- monoclinic Li6Mn15O32 [C2/m, no. 12]: r2SCAN+U net magnetic moment μ 0.66 μB/atom
- tetragonal Al8Fe4Np [I4/mmm, no. 139]: r2SCAN (remark: the magnetic order is undecided) net magnetic moment μ 0.28 μB/atom
- cubic AuCl3Cs [Pm-3m, no. 221]: r2SCAN net magnetic moment μ 0.00 μB/atom
- rhombohedral Al3Ni4Si [R3, no. 146]: r2SCAN net magnetic moment μ 0.00 μB/atom
- rhombohedral Hf15O56RhY16 [R-3m, no. 166]: r2SCAN (remark: the magnetic order is undecided) net magnetic moment μ 0.01 μB/atom
- chalcopyrite GeP2Zn: HSE06+D3 net magnetic moment μ 0.00 μB/atom
- orthorhombic O3RaZn2 [Immm, no. 71]: r2SCAN net magnetic moment μ 0.00 μB/atom
- Hf3B3C [Cmcm]: r2SCAN+rVV10 net magnetic moment μ 0.00 μB/atom